1. CsSbF$_4$ (cesium tetrafluoroantimonate) (C2): DFT-r2SCAN Hill shear modulus 5.53 GPa, VRH Young's modulus 15.01 GPa, Hill-averaged Poisson ratio 0.358, v$_L$ (polycrystal) 2.432 km s⁻¹, polycrystalline shear wave velocity 1.144 km s⁻¹
2. BaBiHZn (P3m1): DFT-r2SCAN Hill shear modulus 28.86 GPa, VRH Young's modulus 70.00 GPa, C$_{11}$ 95.08 GPa, C$_{12}$ 23.88 GPa, C$_{13}$ 20.69 GPa
3. double perovskite Ba$_2$MoO$_6$Zn: PET-OMAD-S (machine-learned potential) Hill shear modulus 57.25 GPa, VRH Young's modulus 150.3 GPa, C$_{11}$ 182.9 GPa, C$_{12}$ 108.7 GPa, C$_{44}$ 76.58 GPa, Hill-averaged Poisson ratio 0.312
4. InSCl (R3m): PET-MAD-S 1.6+D3(BJ) (machine-learned potential) Hill shear modulus 8.97 GPa, VRH Young's modulus 24.03 GPa, C$_{11}$ 61.69 GPa, C$_{12}$ 22.18 GPa, C$_{13}$ 11.85 GPa, C$_{33}$ 29.29 GPa
5. PdCo2Sn4 (C2/m): MACE-MPA-0 (machine-learned potential) Hill shear modulus 45.70 GPa, VRH Young's modulus 119.0 GPa, Hill-averaged Poisson ratio 0.302, v$_L$ (polycrystal) 4.284 km s⁻¹, polycrystalline shear wave velocity 2.281 km s⁻¹, θ$_D$ from the mean sound velocity 284.9 K
6. CdPt$_6$Sc (P4/mmm): SevenNet-l3i5 (machine-learned potential) Hill shear modulus 59.96 GPa, VRH Young's modulus 163.1 GPa, C$_{11}$ 251.9 GPa, C$_{12}$ 170.8 GPa, C$_{13}$ 164.5 GPa, C$_{33}$ 249.2 GPa
7. Co$_3$Cu (Pmmn): SevenNet-l3i5 (machine-learned potential) Hill shear modulus 68.66 GPa, VRH Young's modulus 187.2 GPa, Hill-averaged Poisson ratio 0.363, v$_L$ (polycrystal) 5.955 km s⁻¹, polycrystalline shear wave velocity 2.762 km s⁻¹, θ$_D$ from the mean sound velocity 415.4 K
8. Cu$_3$PSSe$_3$ (Cm): DFT-PBEsol Hill shear modulus 30.12 GPa, VRH Young's modulus 80.27 GPa, Hill-averaged Poisson ratio 0.333, v$_L$ (polycrystal) 4.758 km s⁻¹, polycrystalline shear wave velocity 2.383 km s⁻¹, θ$_D$ from the mean sound velocity 297.2 K
9. C$_{24}$H$_{15}$BiF$_6$O$_8$S$_8$ (P$\bar{1}$): rVV10 Hill shear modulus 8.58 GPa, VRH Young's modulus 23.11 GPa, Hill-averaged Poisson ratio 0.347
10. Al$_{12}$V (Im$\bar{3}$): PET-OMat-S (machine-learned potential) Hill shear modulus 42.54 GPa, VRH Young's modulus 108.3 GPa, C$_{11}$ 132.4 GPa, C$_{12}$ 52.99 GPa, C$_{44}$ 44.55 GPa, Hill-averaged Poisson ratio 0.273
11. ordered Mg$_{0.4}$Zn$_{0.6}$S$_{0.4}$Se$_{0.6}$ (Imm2): PET-OMat-S (machine-learned potential) Hill shear modulus 22.93 GPa, VRH Young's modulus 60.40 GPa, Hill-averaged Poisson ratio 0.317, v$_L$ (polycrystal) 4.703 km s⁻¹, polycrystalline shear wave velocity 2.434 km s⁻¹, θ$_D$ from the mean sound velocity 283.6 K
12. Br$_6$CsSbSn (P312): DFT-PBEsol Hill shear modulus 2.35 GPa, VRH Young's modulus 6.54 GPa, C$_{11}$ 17.34 GPa, C$_{12}$ 13.71 GPa, C$_{13}$ 8.19 GPa
13. NaSScSe (R3m): SevenNet-0 (machine-learned potential) Hill shear modulus 23.44 GPa, VRH Young's modulus 60.22 GPa, C$_{11}$ 89.68 GPa, C$_{12}$ 32.12 GPa, C$_{13}$ 27.24 GPa, C$_{33}$ 70.85 GPa
14. Co$_3$Ni (R$\bar{3}$m): MEAM (force field) Hill shear modulus 88.64 GPa, VRH Young's modulus 232.3 GPa, C$_{11}$ 335.5 GPa, C$_{12}$ 145.1 GPa, C$_{13}$ 135.0 GPa, C$_{33}$ 338.0 GPa
15. AsBa$_2$BiZn (Cmc2$_1$): MACE-MPA-0 (machine-learned potential) Hill shear modulus 14.33 GPa, VRH Young's modulus 36.13 GPa, Hill-averaged Poisson ratio 0.261, v$_L$ (polycrystal) 2.762 km s⁻¹, polycrystalline shear wave velocity 1.572 km s⁻¹, θ$_D$ from the mean sound velocity 157.9 K
16. Fe$_2$Pd$_6$V (Fmmm): PET-OMat-S (machine-learned potential) Hill shear modulus 66.73 GPa, VRH Young's modulus 174.3 GPa, Hill-averaged Poisson ratio 0.306, v$_L$ (polycrystal) 4.826 km s⁻¹, polycrystalline shear wave velocity 2.551 km s⁻¹, θ$_D$ from the mean sound velocity 348.9 K